Simulation summary

formula; symmetry; case; method; remark; result
Sc3TaSn2; P-3m1, No. 164; -; PET-OMAD-S (machine-learned potential); -; volume per atom 20.4 A^3/atom
Li6PO5Br; F-43m, No. 216; (001) plane strained biaxially by +1%; DFT-HSE06; doubtful; hole effective mass (harmonic mean over directions) 2.515 m0